r²SCAN run on AlGaMg4Rh2 in P-6m2 finished: formation energy = -0.50 eV atom⁻¹